DFT results

Compound & Space group & System & Theory & Remark & Result \\
\hline
Sc$_{2}$SbBi & P6$_{3}$/mmc, #194 & - & DFT-PBEsol & - & D(E) averaged from about 0.4 eV below to about 0.4 eV above E$_{F}$ 0.298 states/eV per atom; VRH shear modulus G 35.39 GPa; Hill Young's modulus E$_{H}$ 90.51 GPa; second-order elastic constant C$_{11}$ 98.57 GPa; second-order elastic constant C$_{12}$ 46.34 GPa; second-order elastic constant C$_{13}$ 54.75 GPa \\
CdTlNaTe$_{2}$ & C2/m, #12 & Li$_{Cd}$ center, site fraction 1/6 & vdW-DF & doubtful: it includes the strain energy of another functional's geometry & ΔE$_{sub}$ -0.27 eV \\
B$_{7}$P$_{4}$AsSb$_{2}$ & Cm, #8 & Li$_{i}^{0}$ center, 42-site supercell, all Δμ = 0 relative to the elemental phases & MS1 & doubtful: it includes the strain energy of another functional's geometry & energy of formation 1.63 eV \\
Bi$_{4}$SrBaO$_{12}$ & C2/m, #12 & - & DFT-r2SCAN & - & mean atomic volume 16.8 Å3/atom \\